Simulation summary

Formula  Symmetry  System  Method  Result
ordered KSrAs0.5P0.5  P-4m2, No. 115  constrained to the K2Ba2AsP lattice  r²SCAN  theoretical bandgap 1.32 eV
BaCuSn  P4/nmm, No. 129  -  PBEsol  in-plane ρ_0 × λ (⊥ c) 13.76 10⁻¹⁶ Ω m²; c-axis resistivity scaling figure of merit (ρ_0λ) 156.2 10⁻¹⁶ Ω m²; ν_H 0.310; longitudinal wave velocity of the polycrystalline aggregate 2.932 km/s; transverse elastic wave velocity in the polycrystal 1.538 km/s; Debye temperature from elastic constants 169.5 K